Computed values

Within r2SCAN, monoclinic TiLiNaO3 (C2/m) is found to have a D_calc of 3.51 g cm⁻³, an energy relative to competing phases of 5 meV atom⁻¹ and an atomisation energy per atom of 5.40 eV per atom.
Within r2SCAN, rhombohedral Ni2KS3 (R-3m) is found to have a D_calc of 3.45 g cm⁻³, an energy relative to competing phases of 13 meV atom⁻¹ and an atomisation energy per atom of 3.92 eV per atom.
Within r2SCAN, tetragonal AlGa3Sm (I-4m2) is found to have a D_calc of 6.63 g cm⁻³, an energy relative to competing phases of 52 meV atom⁻¹ and a DOS at the Fermi level of 0.39 per eV per atom.
cubic GaAg2Mg (Fm-3m) was studied in PBE, where its D_calc equals 7.29 g cm⁻³, its energy relative to competing phases equals 0 meV atom⁻¹, its atomisation energy per atom equals 2.45 eV per atom and its DOS at the Fermi level equals 0.23 per eV per atom.
Within r2SCAN, cubic Al3CuRh4 (Im-3m) is found to have a D_calc of 8.85 g cm⁻³, an energy relative to competing phases of -13 meV atom⁻¹, an atomisation energy per atom of 5.46 eV per atom and a DOS at the Fermi level of 0.45 per eV per atom.
Within r2SCAN+D4, monoclinic Si2F7 (C2/m) is found to have a D_calc of 2.34 g cm⁻³ and an energy relative to competing phases of 35 meV atom⁻¹.
Within r2SCAN, Ba2Sr2Cu3FeO8 (P-4m2) is found to have a D_calc of 5.83 g cm⁻³, an energy relative to competing phases of 33 meV atom⁻¹ and an atomisation energy per atom of 4.93 eV per atom.
Within r2SCAN+rVV10, orthorhombic Pt2BaK2Te4 (Immm) is found to have a D_calc of 6.45 g cm⁻³, an energy relative to competing phases of 114 meV atom⁻¹ and an atomisation energy per atom of 3.88 eV per atom.
rhombohedral HfLi2I6 (R3) was studied in r2SCAN+rVV10, where its D_calc equals 5.24 g cm⁻³ and its atomisation energy per atom equals 3.24 eV per atom.
Within r2SCAN, hexagonal CoMnGe (P-62m) is found to have a D_calc of 7.86 g cm⁻³, an atomisation energy per atom of 4.18 eV per atom and a DOS at the Fermi level of 0.268 per eV per atom.
Within r2SCAN+rVV10, tetragonal BiSrRb (P4/nmm) is found to have a D_calc of 4.51 g cm⁻³, an energy relative to competing phases of 25 meV atom⁻¹ and an atomisation energy per atom of 2.63 eV per atom.
Within PBE, tetragonal Dy2O2Te (I4/mmm) is found to have a D_calc of 8.31 g cm⁻³ and an energy relative to competing phases of -105 meV atom⁻¹.